Calculated properties

Formula & Case & Functional & Remark & Bader charge of the molecule [e] & Longest bond length in the molecule [Å] & Largest displacement of an atom of the glass [Å] & Strain energy of the glass [eV] \\
\hline
densified SiO2 glass & one CH4 molecule, most favorable site in one cell, center to nearest glass atom 2.68 Å before insertion, shortest contact after insertion 2.35 Å for H–O, no thermal motion & r2SCAN+rVV10 & the glass is a bond-switching model & 0.00 & 1.090 & 0.21 & 0.10 \\